First-principles data

HSE06 run on cubic SrTiO3 [Pm-3m], interstitial W (remark: a lower state may be missing; spin-orbit coupling matters here, and is left out; less sure for a partly filled d or f shell; an unsure finite-size correction; the host's gap is unsure; this method missed its lab check) finished: transition level (6+/5+) above Ev = 2.06 eV, transition level (6+/5+) below Ec = 1.27 eV
ωB97X-D3(BJ) run on gaseous n-C4F9, name: nonafluorobutyl radical finished: shortest bond distance r(C–F) = 1.321 Å, length of the longest C–F bond = 1.351 Å, shortest bond distance r(C–C) = 1.525 Å, greatest internuclear distance between two C atoms bonded to each other = 1.563 Å